DFT results

Task: estimate the MACE-MPA-0+D3(BJ) (machine-learned potential) result for AlGaAs2 [No. 156] (3/3 superlattice).
Answer: arithmetic mean of the Voigt and Reuss shear moduli 33.68 GPa and isotropic Young's modulus in the Voigt–Reuss–Hill (VRH) scheme 88.99 GPa

Q: What does WC give for a nanosheet of molybdenum disulfide (bilayer, 180° twist, S on top of S)?
A: The conduction band minimum below the vacuum level is 4.2 eV.

Q: What does DFT-PBE give for GaAlSb2 [No. 115]?
A: The formation energy from the elements is -0.2 eV atom⁻¹.

Q: What does DFT-PBEsol give for LiAu3 [No. 194]?
A: The formation energy from the elements is -0.4 eV atom⁻¹.